LDA run on chalcopyrite ZnGeSb2 (space group I-42d) finished: shear modulus (Hill average) = 30.70 GPa, Young's modulus (Hill average) = 78.76 GPa, elastic constant C11 = 89.31 GPa, elastic constant C12 = 46.42 GPa, elastic constant C13 = 46.00 GPa, elastic constant C33 = 88.81 GPa